According to MACE-MPA-0 (machine-learned potential), Zr₅ScNbRh₅ (space group P1) (two widely spaced dopants) has an energy change ΔE on forming the pair from isolated defects of -0.127 eV.

According to r2SCAN-L, ZrMo₃S₇Cl (space group P1) (intermediate defect pair) (remark: doubtful: it includes the strain energy of another functional's geometry) has an energy change ΔE on forming the pair from isolated defects of 0.426 eV.

According to GGA-PBEsol, Ta₈VN₉ (space group R3m) (dopants on nearby sites) (remark: doubtful: the cell, or its vacuum, may be too small for this result) has an energy change ΔE on forming the pair from isolated defects of 0.059 eV.

According to rev-vdW-DF2, Cd₄Zn₃SeS₆ (space group C2) (intermediate defect pair) (remark: doubtful: it includes the strain energy of another functional's geometry) has an energy change ΔE on forming the pair from isolated defects of 0.028 eV.

According to HSE, Ti₅MoSe₈ (space group P1) (two widely spaced dopants) (remark: doubtful: it includes the strain energy of another functional's geometry) has an energy change ΔE on forming the pair from isolated defects of -0.088 eV.

At the HSE level, Ti₇VMo₄Co₄ (space group Immm) (dopants on nearby sites) (remark: doubtful: it includes the strain energy of another functional's geometry) shows an energy change ΔE on forming the pair from isolated defects of 0.055 eV.

At the PET-OMat-S (machine-learned potential) level, V₉Zn₂Si₁₆ (space group C2) (intermediate defect pair) shows an energy change ΔE on forming the pair from isolated defects of -0.003 eV.

At the HSEsol level, Zn₂₅Cd₂ (space group C2/m) (dopants on nearby sites) (remark: doubtful: it includes the strain energy of another functional's geometry) shows an energy change ΔE on forming the pair from isolated defects of 0.032 eV.